{"compound": "4H-SiC", "system": "complex of a vanadium-on-Si substitution and the Si vacancy, 4H polytype, charge -1, spin 1, on the hexagonal site of Si and the quasi-cubic site of Si, about Cs symmetry, nucleus: Si with 4 C at 1.84 to 1.90 Å, 1.84 Å from the atom with the most spin, mean of 2 alike", "method": "r2SCAN on HSE06 geometries", "remark": "the isotropic part lacks core polarization", "isotropic ²⁹Si hyperfine parameter A_iso [MHz]": 12.5, "axial spin-dipolar term b of the ²⁹Si A-tensor (A∥ = a_iso + 2b) [MHz]": -0.40}
{"compound": "Si", "system": "complex of a substitutional Se dopant and a F interstitial defect, charge 0, spin 1/2, about Cs symmetry, nucleus: Si with 4 Si at 2.34 to 2.36 Å, 5.79 Å from the atom with the most spin, mean of 2 alike", "method": "r2SCAN on HSE06 geometries", "remark": "probably depends on the cell's size; sensitive to the k-mesh; the isotropic part lacks core polarization", "isotropic ²⁹Si hyperfine parameter A_iso [MHz]": -14.9, "axial spin-dipolar term b of the ²⁹Si A-tensor (A∥ = a_iso + 2b) [MHz]": -0.23}